Formula, Symmetry, System, Method, Result, experiment
AuSn8Sb, C222, -, DFT-PBE, atomic volume 28.3 Å³ per atom, -
tetragonal Al3AuLa, #107, at 1.5 GPa, DFT (LDA), "near-Fermi-level density of states (DOS, window half-width ≈ 0.2 eV) 0.246 states/eV per atom", -
orthorhombic Cu2CdZnF8, #66, -, r2SCANh, maximum site-projected spin moment 0.807 Bohr magnetons, -
Sc4InN5, R-3m, -, SevenNet-0 (machine-learned potential), lowest optical phonon frequency at Γ (imaginary shown as negative) 88.28 1/cm, -
monoclinic Sn3GeSi2N8, #6, +0.8% equibiaxial strain in (010), PBE+D3(BJ), computed E_gap 0.97 eV, -
monoclinic YGa5N6, #8, -, vdW-DF-C09, ΔE_f -0.91 eV atom⁻¹, -
tetragonal Ga3Ni12Hf, #123, -1% equibiaxial strain in (001), DFT (LDA), out-of-plane strain normal to (001) 1.375 %, -
cubic copper(I) oxide, #224, +0.8% equibiaxial strain in (001), GW (G0W0@PBE), computed E_gap 1.16 eV, unstrained Cu2O (Pn-3m): band gap 2.1 eV (direct)